Computed values

Fe2Co3Ni2 (C2/m) | TM | magnetic moment per atom: 1.7 μB/atom
WMoS$_3$Se (Pmn2$_1$, no. 31), freestanding sheet, thickness of 3 layers | rVV10 | harmonic average of the effective mass of holes over crystal directions: 0.999 m₀
anti-B-sesquioxide-type Mg3N2 (C2/m) | PET-OMAD-S (machine-learned potential) | volume per atom: 12 Å³ per atom
SrPtAgGa$_2$ (Cmme, no. 67), Au$_{Ag}$ center, 1/6 substitution | LDA (remark: doubtful: it includes the strain energy of another functional's geometry) | substitutional energy: -0.7 eV
V (Pm-3n), (001) surface, 4.1 Å film | PBEsol | D(E) averaged from about 0.2 eV below to about 0.2 eV above E$_F$: 1.861 states/eV per atom
MnPd$_6$Ni (P4/mmm, no. 123) | PBEsol | D(E) averaged from about 0.4 eV below to about 0.4 eV above E$_F$: 1.330 states/eV per atom | spin polarization near the Fermi level: -18.19 % | largest atomic spin magnetic moment: 3.900 μ_B
rhombohedral MoB$_2$, Se$_{B}$ center (site 1 of 2), 1/16 substitution | r²SCAN | D(E) averaged from about 0.4 eV below to about 0.4 eV above E$_F$: 0.252 states/eV per atom
W$_3$MoGe$_2$Si$_6$ (C2/m, no. 12) | PBEsol | bulk elastic modulus: 219 GPa